Computed values

r2SCAN with HSE06 band edges + a polaron self-interaction correction run on α-aluminum oxide, Al-site Mg (remark: this method missed its lab check on levels) finished: zero-phonon energy for electron capture at a centre of charge 0 = 6.52 eV, relaxation energy for electron capture in charge state 0 = 1.40 eV, mean phonon energy Eph for capture of an electron by the 0 charge state = 76 meV, lower bound on the Huang–Rhys factor S for electron capture in charge state 0 = 18.3, classical energy barrier to non-radiative electron capture by the defect in charge state 0 = 4.68 eV, free-to-bound emission linewidth at 300 K (electron capture in charge state 0) = 0.81 eV
rev-vdW-DF2 run on Ni substituting for one Si atom in the top layer of the Co/Si-terminated CoSi(100) surface (remark: magnetic, but relaxed without spin) finished: Ni height above the topmost atoms of the clean surface = -0.03 angstrom, distance of Ni from the ideal lattice position = 0.15 angstrom, distance from the nickel atom to its nearest cobalt neighbor = 2.40 angstrom, distance from the nickel atom to its nearest silicon neighbor = 2.47 angstrom, QTAIM charge of Ni = -0.09 e, Δr_max (host atoms) = 0.13 angstrom
HSE06 on r2SCAN geometries run on indium zinc oxide (amorphous, 1 In per 3 Zn), O atom (bonded to 1 In and 3 Zn at 1.97 to 2.14 Å), undefected host, quenched structure no. 3 (remark: such values missed their lab check; a learned potential made the glass) finished: oxygen-17 quadrupolar coupling C_Q = -2.34 MHz
r2SCAN+rVV10 run on tetragonal (P42/nmc) Hf0.5Zr0.5O2 with Ge on 6.25% of the cation sites, clamped to the polar phase's (001) plane at -2% biaxial strain, in its own lowest orientation, one quasi-random Hf15Zr15Ge2O64 cell (remark: this method missed its lab check) finished: relative energy with respect to the ferroelectric Pca2_1 film = 1.4 meV per formula unit
CCSD(T)//ωB97X-D3(BJ) run on electron-induced breakup of a free Ru(NH₃) molecule into atomic ruthenium, the NH₃⁺ cation and 2 outgoing electrons (remark: not checked against measurements; a ground state's spin is unsure; an atom's spin-orbit lowering may be too small) finished: thermochemical reaction threshold ΔE(0 K) = 10.53 eV
LDA on r2SCAN+rVV10 geometries run on substrate-free ZrO₂ film with a thickness of 6 cation layers, cut parallel to the (100) plane of the polar Pca21 crystal, polar axis along c, under -3% biaxial strain, clean surfaces (remark: not checked against measurements) finished: surface formation energy (mean of both faces, relative to the equally strained crystal) = 1.81 J/m2, ΔE vs. unstrained bulk m-phase (P21/c) = 524.9 meV per cation, energy of the equally strained parent crystal relative to the unstrained bulk monoclinic (P21/c) phase = 67.9 meV per cation, vacuum-level difference ΔE_vac between the two sides (absolute value) = 0.00 eV
HSE06 on r2SCAN geometries run on Y_i in amorphous Si₄O₅N₂, charge state q = 0, arithmetic mean over cells (remark: not checked against measurements; a learned potential made the glass; charge or spin leaves the guest in some cells; a lower path may be missing) finished: barrier for 10 Å migration out of its deepest site = 3.42 eV
one-shot HSE06 on r2SCAN+rVV10 orbitals and geometries run on M-phase (P21/c) HfO₂ (1̄01) film with 8 layers of metal ions and vacuum on both sides, after adsorption of 3 HCl per 35 Å² on each of the two surfaces (remark: not checked against measurements; some molecules are loosely bound and turn easily; sensitive to the arrangement of H; the k-mesh can miss a band edge) finished: electron affinity E_vac − EC (bulk EC, avg. of both faces) = 2.97 eV
r2SCAN run on amorphous In-Ga-Zn oxide (In:Ga:Zn = 3:1:2), O atom (bonded to 2 In and 1 Ga; 3.43 Å from the defect) at an O vacancy (charge +2; the missing O was bonded to 1 In, 2 Ga and 1 Zn; nearest metals Zn at 2.0 Å, In at 2.1 Å, Ga at 2.2 Å, Ga at 2.3 Å and In at 3.7 Å) (remark: such values missed their lab check; a learned potential made the glass; includes a lasting rearrangement of the glass) finished: oxygen-17 quadrupolar coupling C_Q = 5.21 MHz, quadrupole asymmetry parameter η = 0.38
PW6B95-D3(BJ)//ωB97X-D3(BJ) run on metathesis reaction MoF₅ + BH₃ → MoHF₄ + BH₂F in the gas phase (remark: not checked against measurements) finished: transition-state enthalpy at 298 K (relative to the separated reactants, doublet path, step 2 of 2) = -60.4 kJ/mol
ωB97M-V/SMD//B3LYP-D4 run on first transition state in the aqueous cleavage of the Si-O bond of Si(OSiH3)2(CH3)-OSiH3 (a cluster model of a low-k organosilicate) by HF with HCl, 3 further explicit waters, etchant at 1 mol/L, its parts already together, associative path; at this point: Si-F forms and 3 H transfers finished: Wiberg bond index (WBI) for the Si-O bond to the departing group = 0.72, partial charge on the central Si from IAO population analysis = 1.79 e, IAO-derived partial atomic charge on the O being displaced = -1.00 e, Wiberg bond order (WBO) of the forming silicon–fluorine bond = 0.24
LAK on r2SCAN geometries run on amorphous mixed oxide of indium, gallium and zinc in the atomic proportions 3:1:1, In atom (bonded to 6 O; 2.99 Å from the defect) at interstitial H (charge -1; as H on metal; nearest metals Zn at 1.7 Å, In at 1.9 Å, In at 3.0 Å, In at 3.3 Å and Ga at 3.4 Å) (remark: such values missed their lab check, which had only other elements; a learned potential made the glass; usually not the lowest form at this charge) finished: QCC C_Q for In-115 = -163 MHz
PBEsol run on polar o-ZrO₂ with 6.25% of the cations replaced by Yb and 1.56% of the O sites left vacant as compensation, zero external stress, random alloy modelled by one Zr₃₀Yb₂O₆₃ SQS (remark: not checked against measurements) finished: orientationally averaged ε∞ = 5.42
transition-state theory on optB88-vdW//r2SCAN+rVV10 (no better than guessing on published processes) run on clean Mo(110) vs. amorphous SiO₂ with 4.1 OH/nm², initial uptake of MoO2Br2 after the inhibitor bis(dimethylamino)dimethylsilane (100 Pa; a layer with a one-molecule gap in each cell wherever it stays), at 10 Pa precursor (remark: r2SCAN+rVV10 missed its lab check on sticking probabilities; first steps on ideal surfaces, not a film's selectivity; one patch of a glass that a learned potential made; the slab has a lower form; this approach missed its lab check on selectivity; uptake on Mo(110) is rough) finished: log10 of the uptake selectivity for Mo(110) over SiO₂ (ratio of rates) at 250 °C = 4.3
transition-state theory on optB88-vdW//r2SCAN+rVV10 run on methyl-functionalized amorphous SiO₂ (model of SiOCH) with 2.8 Si-CH₃/nm² and 1.4 OH/nm², reaction Mo(C6H6)2 → Mo(C6H6)* + C6H6, cell footprint 1.45 nm², gas pressure set to 10 Pa (remark: r2SCAN+rVV10 missed its lab check on sticking probabilities; a lower path may exist; an upper limit; from a constrained structure, not a true saddle; one patch of a glass that a learned potential made; the slab may have a lower form; with estimated vibrations) finished: log10 of the surface reaction rate constant relative to the adsorbed state, k in s⁻¹, T = 250 °C = -0.4
r2SCAN run on cerium-doped ZrO₂ in the polar Pca2_1 phase, Ce on 6.25% of cation sites, (111)-oriented film at 0% biaxial strain, single Zr₃₀Ce₂O₆₄ special quasirandom structure (remark: not checked against measurements) finished: unit-cell dimension a = 5.302 angstrom, b = 5.102 angstrom, c-axis lattice constant = 5.128 angstrom
r2SCAN+rVV10 run on wurtzite GaN(0001) thin-film capacitor with its top and bottom Mo(110) electrodes shorted together, 8 cation planes thick, bcc Mo strained to fit the film, abrupt single-domain model, at the interface that the polarization points away from (remark: not checked against measurements) finished: out-of-plane separation Δz between the film's outermost cations and the electrode's terminating plane = 2.66 angstrom, out-of-plane buckling of the electrode's atomic layer adjacent to the film = 0.05 angstrom, Q_Bader/A of the electrode's nearer half = 4.51 e/nm², average net Bader charge of the outermost N in the film = -1.57 e, maximum vertical offset Δz of the film's N from its outermost cations (positive toward the electrode) = 0.83 angstrom
PBEsol + Landauer transport run on Ti-containing symmetric tilt CSL boundary Σ13 (510)[001] in fcc-Cu, taking the place of copper atoms, 1.02 solute atoms per square nanometre (remark: the same calculation in r2SCAN missed its lab check on pure metals' clean boundaries; what a magnetic solute adds depends strongly on the functional; the functionals differ on the solute's moment; may not be converged; its magnetic state is unsure) finished: spin-up resistance-area product = 0.493 fΩ m², AR_↓ = 0.493 fΩ m²
HSE06 on r2SCAN+rVV10 geometries run on indium substituting for aluminum at the 180-degree domain wall on (101̄0) in wurtzite AlN, IDB*-type inversion domain wall (zigzag), defect in the 0 charge state, areal defect density 1/185 Å⁻², flat-wall migration (remark: not checked against measurements) finished: activation energy for the domain wall to step through the defect (easier direction) = 6.060 eV, Ea for the wall step through the defect, harder direction = 6.135 eV, highest overall energy barrier for domain-wall motion past the defect in the easier direction = 6.214 eV, overall migration barrier of the domain wall past the defect in the harder direction = 6.223 eV, energy barrier for moving the defect-free domain wall over the same wall area = 5.947 eV
a mean-field microkinetic model on optB88-vdW//rev-vdW-DF2 (worse than guessing on published processes) run on Al₃Ta thermal ALD on Al-terminated Al₃Ta(110) with a TaCp(CO)4/purge/AlH(CH₃)₂/purge cycle, doses: 10 Pa for 2 s then 100 Pa for 10 s, with 5 s purges (remark: this model missed its lab check; the model has no sink for the precursor's carbon, so any that stays limits growth; the cycles deposit an excess of the co-reactant's metal, with solid Al4C3 favoured; the co-reactant alone keeps depositing its own metal) finished: net GPC (Al, 300 °C) = 52 atoms/nm², net GPC (Ta, 300 °C) = 0.00 atoms/nm², net GPC (Al, 400 °C) = 3900 atoms/nm², net GPC (Ta, 400 °C) = 0.00 atoms/nm²
r2SCAN+rVV10//rev-vdW-DF2 run on loss of one O atom from adsorbed COOH to the Ru(0001) surface, leaving COH* and O* (remark: the same calculation in rev-vdW-DF2 missed its lab check) finished: energy barrier for the surface reaction from the adsorbed initial state = 1.24 eV
ωB97M-V/SMD//B3LYP-D4 run on aqueous cleavage of the Si-O bond of SiF3-OAs(OH)2 (a cluster model of arsenic-doped oxide) by water (helped by H3PO4), 3 additional explicit water molecules, 1 M etchant, associative mechanism (remark: this method missed its lab check; in ωB97M-V/SMD it lies below a neighboring minimum, so is no barrier from that side) finished: ΔG_TS4 relative to the sum of the isolated reactants (Si-O scission, T = 25 °C) = 30.3 kJ mol⁻¹
a collision-limit estimate on PBE0-D3(BJ) run on gas-phase reaction [InH2(OEt)]2 → 2 InH2(OEt) (remark: not checked against measurements) finished: log10 of the upper limit to the high-pressure-limit rate constant (s⁻¹) at 200 °C = -2.0, log10 of the upper limit to the high-pressure-limit rate constant (s⁻¹) at 300 °C = 1.9, log10 of the upper limit to the high-pressure-limit rate constant (s⁻¹) at 400 °C = 4.6
r2SCAN run on amorphous mixed oxide of indium, gallium and zinc in the atomic proportions 2:1:1, In atom (neighbours O at 2.06, 2.15, 2.20, 2.22 and 2.52 Å; nearest metal Ga at 3.04 Å; 1.91 Å from the defect) with the most spin in its sphere at an O vacancy (charge +1; the missing O was bonded to 3 In and 1 Ga; nearest metals In at 1.9 Å, Ga at 2.2 Å, In at 2.7 Å, In at 3.4 Å and In at 3.6 Å) (remark: not checked against measurements; a learned potential made the glass; this method's Ga and In couplings were 30 to 70% too small in two measured radicals; the isotropic part lacks core polarization; this form is never the stable one in HSE06) finished: ¹¹⁵In Fermi contact hyperfine coupling = 1977 MHz, principal hyperfine parameter Aii of ¹¹⁵In (smallest in magnitude) = 1911 MHz, second-strongest principal hyperfine coupling to the indium-115 nucleus = 1918 MHz, largest-magnitude principal value of the ¹¹⁵In hyperfine tensor = 2103 MHz
ωB97X-D3(BJ) run on gaseous TiF(OH)2⁺, singlet, cation of: fluorodihydroxotitanium finished: d(Ti–F) = 1.719 angstrom, r(Ti-O) (center to ligand) = 1.712 angstrom, angle F-Ti-O = 114 °, O–Ti–O valence angle = 116 °
HSE06-D3(BJ)//r2SCAN+rVV10 run on otherwise clean mixed-dimer InP(001)-(2×4) surface, reaction AsH3(g) + Cl* → AsH2* + HCl(g) (exchange with a surface group; the molecule's H atom bonds to the surface group's Cl atom, and the rest of the molecule stays on the surface) at a surface In atom, H on an adjacent P, 2.77 nm² surface cell (remark: not checked against measurements; the barrier may be largely the molecule's release from another site) finished: Ea from the adsorbed state = 0.81 eV, ΔE‡ measured from the infinitely separated reactants = 0.15 eV, reverse activation energy from the adsorbed products = 0.03 eV, overall barrier height, largest energy difference between any state and a later, higher one, counting desorption = 1.15 eV
transition-state theory with Eckart tunneling on ωB97M-V//ωB97X-D3(BJ) run on gas-phase reaction Zn(C₂H₅)₂ + HCOOH → Zn(C₂H₅)(HCOO) + C₂H₆ (remark: this method missed its lab check on rates) finished: log10(k∞/cm³ molecule⁻¹ s⁻¹) at 100 °C = -14.8, log10(k∞/cm³ molecule⁻¹ s⁻¹) at 200 °C = -14.8, log10(k∞/cm³ molecule⁻¹ s⁻¹) at 300 °C = -14.8, log10(k∞/cm³ molecule⁻¹ s⁻¹) at 400 °C = -14.7
r2SCAN run on AlN in P63mc, threading edge (a-type) dislocation, Burgers vector 1/3⟨11-20⟩, line along [0001], glide plane (1-100), core structure: open 10 ring, dipole array with cores 18 Å apart (remark: not checked against measurements; depends a little on where the elastic correction puts the line) finished: dislocation core energy per unit length (core radius rc = b) = 1.329 eV/Å
scalar-relativistic LDA run on isolated neutral H–Hg diatomic system, lowest electronic state found, relative to the separated-atom limit (remark: not checked against measurements) finished: V(r = 0.07 Å) = 8614.0 eV, V(r = 0.1 Å) = 4900.0 eV, V(r = 0.125 Å) = 3344.1 eV, V(r = 0.15 Å) = 2384.0 eV, V(r = 0.2 Å) = 1324.8 eV, V(r = 0.25 Å) = 813.8 eV
PBEsol run on In,Nb-codoped polar orthorhombic HfO₂ (Pca2₁) with 3.12% In and 3.12% Nb on the cation sites, no applied stress, random alloy modelled by one Hf₃₀InNbO₆₄ SQS, single-domain, axis convention: 1 the longest axis, 3 parallel to P on the fluorite-referenced branch (remark: not checked against measurements) finished: e33 = -1.34 C/m², e31 = -1.71 C/m², e32 = -1.43 C/m², e15 = -0.25 C/m², e24 = 0.69 C/m²
r2SCAN ΔSCF on HSE06 geometries run on m-HfO₂(001) on a-SiO₂, mean line of the regular O atoms inside the amorphous SiO2 in a stack (remark: one small model of the interface; includes this model's interface dipole) finished: O 1s binding energy shift with respect to the average peak position within the monoclinic HfO₂ = 1.88 eV
ωB97M-V//ωB97X-D3(BJ) run on gaseous Ta(OMe), name: methoxotantalum finished: Ta 6s character of the orbital vacated on vertical ionization = 88 %, hole-orbital weight outside the occupied free-atom shells (vertical ionization) = 7 %, √⟨r²⟩ of the orbital emptied upon vertical ionization = 1.9 angstrom